Simulation summary

crystal & system & functional & remark & XPS chemical shift ΔE$_{b}$ of the Zn 2p level relative to its mean in the defect-free film [eV] \\
\hline
underdense amorphous InGaZnO$_{4}$ of density 5.53 g/cm³ & Zn atom (neighbours O at 1.92, 1.96 and 2.15 Å; H at 1.61 Å; nearest metal Zn at 2.83 Å; 1.61 Å from the defect) at interstitial H (charge -1; as H on metal; nearest metals Zn at 1.6 Å, Zn at 1.7 Å, Zn at 2.9 Å, Zn at 3.1 Å and In at 3.3 Å) & HSE06 ΔSCF on r²SCAN geometries & not checked against measurements; a learned potential made the glass; usually not the lowest form at this charge; without the cell's charged background, about 0.2 eV higher per unit of positive charge & -0.42 \\